RPBE//rev-vdW-DF2 run on HCOO adsorbed on a (10-15) ruthenium surface already carrying 1.8 ethylcyclopentadienyl ligands per square nanometer, cell cross-section 1.69 nm^2 (remark: the same calculation in rev-vdW-DF2 missed its lab check on clean surfaces; the clean surface's cell may differ in width) finished: coverage-induced change in adsorption energy from the clean surface (positive if weaker) = 0.34 eV
optB88-vdW//rev-vdW-DF2 run on Rh(hfac)(CO)2 adsorbed on Rh(211) precovered with 5.6 Al per nm², 1.78 nm² cell, hfac: hexafluoroacetylacetonate (remark: the same calculation in rev-vdW-DF2 missed its lab check on clean surfaces; it may split as it lands; it binds differently on the clean surface) finished: coverage-induced change in adsorption energy from the clean surface (positive if weaker) = -1.64 eV
rev-vdW-DF2 run on Ni(CO)4 adsorbed on Ni-terminated δ-Ni2Si(100) (axes b < a < c) precovered with 4.8 I per nm², cell cross-section 1.05 nm^2 (remark: this method missed its lab check on clean surfaces; the layer rearranges into a higher form than its reference, and a lower one may exist; it may split as it lands; an adsorbed state may be short-lived) finished: coverage-induced change in adsorption energy from the clean surface (positive if weaker) = 0.02 eV
r2SCAN+rVV10//rev-vdW-DF2 run on MoOF4 on the (110) surface of molybdenum precovered with 10.7 oxygen atoms per nm², cell cross-section 1.12 nm^2 (remark: the same calculation in rev-vdW-DF2 missed its lab check on clean surfaces; the layer rearranges into a higher form than its reference, and a lower one may exist; an adsorbed state may be short-lived; it may split as it lands; the layer has a lower arrangement that the search missed) finished: coverage-induced change in adsorption energy from the clean surface (positive if weaker) = 2.06 eV
r2SCAN+rVV10//rev-vdW-DF2 run on Al(CH3)3 adsorbed on an Al/Sc-terminated Al3Sc(111) slab already carrying 2.5 Me-amd per nm², 2.03 nm² cell, Me-amd: N,N'-dimethylacetamidinate (remark: the same calculation in rev-vdW-DF2 missed its lab check on clean surfaces; the layer rearranges into a higher form than its reference, and a lower one may exist; the clean surface's cell may differ in width) finished: coverage-induced change in adsorption energy from the clean surface (positive if weaker) = 0.07 eV
r2SCAN+rVV10//rev-vdW-DF2 run on Cu(P(CH3)3)(acac) adsorbed on Al-terminated θ-CuAl2(001) precovered with 5.5 CH3 per nm², 1.83 nm² cell, acac: acetylacetonate (remark: the same calculation in rev-vdW-DF2 missed its lab check on clean surfaces; the surface itself rearranges; the layer rearranges into a higher form than its reference, and a lower one may exist; it may split as it lands; a bond is so stretched that an adsorbate may be little more than its pieces; the clean surface was searched harder than the layer) finished: coverage-induced change in adsorption energy from the clean surface (positive if weaker) = 0.65 eV
rev-vdW-DF2 run on Al(CH3)2 adsorbed on Al-terminated Al3Ta(110) precovered with 5.7 I per nm², 1.4 nm² cell (remark: this method missed its lab check on clean surfaces; an adsorbed state may be short-lived; it binds differently on the clean surface) finished: coverage-induced change in adsorption energy from the clean surface (positive if weaker) = -0.34 eV
optB88-vdW//rev-vdW-DF2 run on SiH3Cl* on Ni/Si-terminated NiSi(111) bearing 1.9 pre-adsorbed 1-dimethylamino-2-propoxide (dmap) ligands per nm², 1.54 nm² cell, dmap: 1-dimethylamino-2-propoxide (remark: the same calculation in rev-vdW-DF2 missed its lab check on clean surfaces; the layer has a lower arrangement that the search missed; the clean surface's cell may differ in width; it binds differently on the clean surface) finished: coverage-induced change in adsorption energy from the clean surface (positive if weaker) = -0.29 eV